Fe5Al6 in Immm; PET-OMat-S (machine-learned potential); G_VRH 69.20 GPa; E_VRH 177.9 GPa; Poisson's ratio (Hill) 0.285; longitudinal wave speed cL in a polycrystal 6.688 km s⁻¹; S-wave velocity of the polycrystalline material 3.665 km s⁻¹; ΘD (elastic) 518.4 K
Au2Ag7 in P-62m; EAM (force field); G_VRH 26.55 GPa; E_VRH 73.52 GPa; stiffness matrix element C11 152.5 GPa; stiffness matrix element C12 86.85 GPa; stiffness matrix element C13 72.91 GPa; stiffness matrix element C33 185.7 GPa
ordered Na0.8Li0.2I in Immm; PET-MAD-S 1.6 (machine-learned potential); G_VRH 11.38 GPa; E_VRH 28.37 GPa; Poisson's ratio (Hill) 0.247; longitudinal wave speed cL in a polycrystal 2.977 km s⁻¹; S-wave velocity of the polycrystalline material 1.726 km s⁻¹; ΘD (elastic) 179.8 K
Ti2Pt3 in Cmcm; PET-MAD-S 1.6 (machine-learned potential); G_VRH 50.73 GPa; E_VRH 138.5 GPa; Poisson's ratio (Hill) 0.365; longitudinal wave speed cL in a polycrystal 4.067 km s⁻¹; S-wave velocity of the polycrystalline material 1.877 km s⁻¹; ΘD (elastic) 251.4 K